Calculated properties

Task: estimate the optB88-vdW//rev-vdW-DF2 result for Cu(hfac)(vtms) adsorbed on Al-terminated θ-CuAl2(001) precovered with 1.6 CH3CH(CH2)CH3 per nm² (1.83 nm² cell, hfac: hexafluoroacetylacetonate, vtms: vinyltrimethylsilane, SiC5H12) (remark: the same calculation in rev-vdW-DF2 missed its lab check on clean surfaces; the layer has a lower arrangement that the search missed).
Answer: adsorption energy ΔE_ads (exothermic negative) -4.09 eV

Task: estimate the optB86b-vdW on r2SCAN geometries result for dissolved Os in HfN [Fm-3m] (rich limits set by the pure elements or spontaneous vacancies, ignoring other compounds) (remark: not checked against measurements).
Answer: equilibrium interstitial diffusion activation energy Q in the Hf-rich limit, measured from its lowest-energy site 6.03 eV and equilibrium interstitial diffusion activation energy Q in the N-rich limit, measured from its lowest-energy site 7.27 eV

Q: What does r2SCAN with HSE06 band edges give for a Kᵢ center in ordered In₀.₁₂₅Al₀.₈₇₅N [Cm] (ordered alloy) (remark: a lower state may be missing; a further charge may be stable)?
A: The maximum stable charge state is 1 e and the lowest stable charge state is 0.00 e.

Task: estimate the GGA-PBEsol result for the band of the antisymmetric Mo-O stretch of O bonded to Mo and Rh (one mode per cell) at the reacting site after the step MoO2Cl2 → MoO2Cl* + Cl* on bare Rh(111) (1.0 nm² cell) (remark: not checked against measurements; the product may have lower forms).
Answer: infrared band strength per cell for out-of-plane polarisation 0.0 km/mol

Q: What does HSE06 hybrid DFT give for the (Hᵢ + Ta_Hf) complex in ordered Hf₀.₅Zr₀.₅O₂ [Pc] (polar orthorhombic phase, Hf and Zr in alternate (001) planes, charge +1, spin 1/2, about C1 symmetry, nucleus: Ta with 7 O at 2.01 to 2.31 Å, part of the defect and with the most spin) (remark: transition-metal guests' couplings missed their lab check; this charge is never the stable one; much of the isotropic part may be the PAW potential's error; the PAW potential made test molecules' isotropic parts too large; the orbital term is left out, and may be large; the isotropic part lacks core polarization; in a test radical the isotropic part was over 25% off the all-electron value)?
A: The tantalum-181 hyperfine A-tensor principal value closest to zero is -362 MHz, the principal ¹⁸¹Ta HFCC (second largest in magnitude) is -379 MHz and the tantalum-181 principal hyperfine parameter of greatest magnitude is -589 MHz.

Q: What does HSE06 hybrid DFT give for interstitial Cl in amorphous InGaZnO4 (remark: a learned potential made the glass; not checked against measurements; a lower hop is often missed; one hop doesn't show how mobile it is)?
A: The site-to-site σ of the lowest single-hop barrier, Cl moving in charge state -1 is 0.67 eV.

Task: estimate the HSE06 hybrid DFT result for P_Cl in free-standing monolayer β-ZrNCl (remark: such sites, shapes and spins missed their lab check).
Answer: N_↑ − N_↓ (q = +2) 0.0 μB, nearest-neighbour P–N distance in charge state +2 1.76 Å, net atomic charge of P from Bader analysis, charge state +2 0.72 e, N_↑ − N_↓ (q = +1) 1 μB, nearest-neighbour P–N distance in charge state +1 1.78 Å and net atomic charge of P from Bader analysis, charge state +1 0.18 e

Q: What does r2SCAN meta-GGA give for Pca2_1 Hf₀.₅Zr₀.₅O₂:Sr with 3.12% Sr on the cation sublattice and 1.56% compensating plus 1.56% uncompensated V_O on the O sublattice (zero external stress, random alloy modelled by one Zr₁₆Hf₁₅SrO₆₂ SQS) (remark: not checked against measurements)?
A: The isotropic aggregate bulk modulus, (KV + KR)/2 is 204 GPa and the Hill average of the shear modulus, μH is 100 GPa.

Task: estimate the rev-vdW-DF2 result for an ordered monolayer of the carboxylic acid C7H6O2 (R-COOH → RCOO* + H*, R = phenyl, H* on a surface anion) on bare (101̄0)-oriented GaN surface (areal density 3.04 nm⁻², 1-molecule supercell) (remark: this kind of calculation missed its lab check; such tilts were far too large).
Answer: off-normal tilt of the molecular chains 49 deg

Q: What does HSE06 hybrid DFT give for the (P_Si + La_Hf) complex in zircon-type hafnium(IV) silicate (charge -1, spin 1/2, about C1 symmetry, nucleus: O with 1 P at 1.68 Å and 2 Hf at 2.11 to 2.18 Å, 1.68 Å from the atom with the most spin) (remark: this charge is never the stable one)?
A: The net p-electron spin within the atom's projector augmented-wave sphere is 0.113 electrons.

Task: estimate the LAK on r2SCAN geometries result for an O atom (bonded to 2 Ga and 1 Zn; 1.81 Å from the defect) at an O vacancy holding two H (charge +2; as one H on metal and a hydroxyl; the missing O was bonded to 2 Ga and 1 Zn; nearest metals Ga at 1.8 Å, Zn at 2.2 Å, Ga at 2.9 Å, Zn at 3.1 Å and Ga at 3.2 Å) in amorphous gallium-zinc oxide (1:1 Ga:Zn) (remark: such values missed their lab check; a learned potential made the glass).
Answer: ¹⁷O QCC (C_Q) 4.51 MHz

Task: estimate the transition-state theory on r2SCAN+rVV10 result for the reaction O-ZnMe* + O3 → O-Zn(OOOMe)* (oxidant's insertion; following O-H* + ZnMe2 → O-ZnMe* + CH4; the grafted Zn is bonded to one O of the surface) on alpha-cristobalite SiO₂ (101) surface, single silanol coverage 4.9 /nm² (lateral cell area of 1.63 nm²) (remark: not checked against measurements; a spin crossing wasn't calculated; its electronic state is in doubt; one determinant describes ozone poorly; the surface has already gained unpaired spins).
Answer: log10 of the rate coefficient in s⁻¹ for crossing the barrier out of the adsorbed state at 100 °C 9.9, log10 of the rate coefficient in s⁻¹ for crossing the barrier out of the adsorbed state at 200 °C 10.4, log10 of the rate coefficient in s⁻¹ for crossing the barrier out of the adsorbed state at 300 °C 10.7 and log10 of the rate coefficient in s⁻¹ for crossing the barrier out of the adsorbed state at 400 °C 10.9